BaBi<sub>2</sub> (space group I4<sub>1</sub>/amd) / PBEsol / D(E) averaged from about 0.4 eV below to about 0.4 eV above E<sub>F</sub> 0.529 states/eV per atom
MnFeCo<sub>2</sub>Ni<sub>4</sub> (space group P4mm), neutral Fe vacancy defect (VFe), supercell size: 32 atoms / PBEsol / D(E) averaged from about 0.4 eV below to about 0.4 eV above E<sub>F</sub> 1.271 states/eV per atom / spin polarization near E<sub>F</sub> -7.32 % / M<sub>tot</sub> per cell 39.23 μ_B / largest local spin magnetic moment μ<sub>spin</sub> 2.842 μ_B
Mn<sub>2</sub>CoIrNi<sub>5</sub> (space group Cm) / LDA / D(E) averaged from about 0.4 eV below to about 0.4 eV above E<sub>F</sub> 1.519 states/eV per atom / spin polarization near E<sub>F</sub> -1.85 % / largest local spin magnetic moment μ<sub>spin</sub> 2.799 μ_B
Ca<sub>7</sub>Sn<sub>2</sub>GeN<sub>2</sub> (space group Cmmm), neutral Sn on the Ca site (SnCa) (site 1 of 4), supercell size: 24 atoms / r²SCAN / average displacement of first-nearest-neighbor atoms away from the defect site 0.099 Å / largest host-atom relaxation distance 0.267 Å
FePdNi<sub>6</sub> (space group P-6m2), neutral Fe on the Ni site (FeNi) (site 1 of 2), 24-atom host supercell, chemical potentials taken from the elemental phases / HSE06 (remark: doubtful: it includes the strain energy of another functional's geometry) / ΔE<sub>f</sub> -1.09 eV
Rb2TeSe2 (space group Cmc21), (110) surface, 19.0 Å film / LDA / E<sub>vac</sub> − E<sub>VBM</sub> 3.85 eV
Sr<sub>2</sub>MgAu<sub>3</sub>Ga<sub>4</sub> (space group P-4m2), neutral Au vacancy defect (VAu) (5-fold site), 30-atom host supercell, chemical potentials taken from the elemental phases / r²SCAN (remark: doubtful: it includes the strain energy of another functional's geometry) / ΔE<sub>f</sub> 1.53 eV
LaPtPdAl2 (space group P4/nmm), (100) surface, 4.4 Å film / HSE06 / computed band gap 0.00 eV
Ti<sub>2</sub>TaNb<sub>8</sub> (space group C2/m) / HISS / computed band gap 0.00 eV
Fe<sub>2</sub>B (space group I4/mcm), Fe-site Pt (PtFe), 1/16 substitution / OFR2 / D(E) averaged from about 0.4 eV below to about 0.4 eV above E<sub>F</sub> 0.644 states/eV per atom / spin polarization near E<sub>F</sub> -19.41 % / M<sub>tot</sub> per cell 29.49 μ_B / largest local spin magnetic moment μ<sub>spin</sub> 2.136 μ_B
RbICl<sub>6</sub> (space group C2/m), Cl-site Br (BrCl) (site 1 of 2), 1/24 substitution / PBEsol+D3 (remark: doubtful: the cells may differ in a second way, such as a distortion that only some of them made, so their differences needn't come from the stated change) / computed largest E<sub>g</sub> near the Fermi energy 1.928 eV / computed HOMO-LUMO energy gap ΔE<sub>HL</sub> 1.928 eV
LaVN<sub>2</sub> (space group P3<sub>1</sub>21), (10-10) facet, 16.0-Å-thick slab / r²SCAN / magnetic moment 0.24 Bohr magnetons per atom
HfTi5CuTe2 (space group Amm2) / PBEsol / D(E) averaged from about 0.4 eV below to about 0.4 eV above E<sub>F</sub> 0.846 states/eV per atom / ΔH<sub>mix</sub> relative to Hf<sub>6</sub>CuTe<sub>2</sub> (P-62m) and Ti<sub>6</sub>CuTe<sub>2</sub> (P-62m) 23.94 meV atom⁻¹
CdHgSeTe (space group P-4m2) / HISS / computed largest E<sub>g</sub> near the Fermi energy 0.834 eV / computed HOMO-LUMO energy gap ΔE<sub>HL</sub> 0.834 eV
ZrTiPd<sub>2</sub>Cu<sub>2</sub>Al<sub>2</sub> (space group P-4m2), neutral Cu on the Ti site (CuTi), 32-atom host supercell, chemical potentials taken from the elemental phases / PBEsol / ΔE<sub>f</sub> 1.53 eV
SbSeCl (space group C2/m), freestanding sheet, 1-layer / rVV10 / hole effective mass (harmonic mean over directions) 0.860 m₀
ZrNi2Si2 (space group I4/mmm), Sn substituting for Si, 1 in 10 / optB86b-vdW (remark: doubtful: it includes the strain energy of another functional's geometry) / substitution energy 1.83 eV
TaCo<sub>3</sub> (space group I4/mmm), (100) facet, 3.6-Å-thick slab / PBEsol / D(E) averaged from about 0.2 eV below to about 0.2 eV above E<sub>F</sub> 1.272 states/eV per atom / spin polarization near E<sub>F</sub> -55.86 % / largest local spin magnetic moment μ<sub>spin</sub> 1.394 μ_B
Cu<sub>3</sub>Al (space group I4/mmm), Cu-site Pd (PdCu) (site 2 of 2), 6.67% Pd substitution / r2SCAN+rVV10 / D(E) averaged from about 0.4 eV below to about 0.4 eV above E<sub>F</sub> 0.295 states/eV per atom
Y<sub>3</sub>Pt<sub>2</sub>Zn<sub>9</sub> (space group C2/m), neutral Zn vacancy defect (VZn) (8-fold site), supercell size: 28 atoms / PBEsol (remark: doubtful: it relaxed to a cell whose proportions differ from the given one's by over 8%) / D(E) averaged from about 0.4 eV below to about 0.4 eV above E<sub>F</sub> 0.500 states/eV per atom
Mg3Hg2Se5 (space group I-4m2), (100) surface, 6.4 Å film / MS1 / electron affinity 4.01 eV
NbPtGe (space group Pnma), (010) facet, 9.8-Å-thick slab / PBEsol / surface energy per unit area 2.17 J m-2
ScFe<sub>6</sub>Ge<sub>4</sub> (space group R-3m), (0001) facet, 13.1-Å-thick slab / r2SCAN+rVV10 (remark: not the ground state) / magnetic moment 1.44 Bohr magnetons per atom
Sc2ZrIr9 (space group P4/mmm), neutral Sc vacancy, 24-atom cell / HSE06 / D(E) averaged from about 0.4 eV below to about 0.4 eV above E<sub>F</sub> 0.604 states/eV per atom
K<sub>2</sub>Pb<sub>2</sub>Ge<sub>2</sub>O<sub>7</sub> (space group P-3) / HSE06 / ΔE<sub>f</sub> -1.67 eV per atom
In3Ga5Se4S4 (space group Pm), sheet, 2 layers / HSE06+D3(BJ) / computed min. direct gap 2.275 eV / hole effective mass (harmonic mean over directions) 5.780 m₀
Pt5AlSn (space group P4/mmm), neutral Pt vacancy (11-fold site), 28-atom cell / r²SCAN / average displacement of first-nearest-neighbor atoms away from the defect site -0.055 Å / largest host-atom relaxation distance 0.272 Å
CuAuO<sub>2</sub> (space group P2<sub>1</sub>/m) / BEEF-vdW (remark: doubtful: it includes the strain energy of another functional's geometry) / ΔE<sub>f</sub> -0.24 eV per atom
Pd<sub>4</sub>Si (space group P4/nbm), (101) facet, 9.1-Å-thick slab / MS-B86bl / WF 4.57 eV
RbVBr<sub>3</sub>, (10-10) slab, approximately 13 Å thick, with Cs on the outermost Rb sites / HSE06 / magnetic moment 0.60 Bohr magnetons per atom
Mn<sub>4</sub>AlC<sub>2</sub>As (space group P-6m2), As-site P (PAs), 1/4 substitution / PBEsol / D(E) averaged from about 0.4 eV below to about 0.4 eV above E<sub>F</sub> 0.641 states/eV per atom / spin polarization near E<sub>F</sub> -11.92 % / M<sub>tot</sub> per cell 25.3 μ_B / largest local spin magnetic moment μ<sub>spin</sub> 1.687 μ_B
D022 NbPd<sub>3</sub> (space group I4/mmm), Nb-site Al (AlNb), 1/9 substitution / r²SCAN / substitution energy -0.67 eV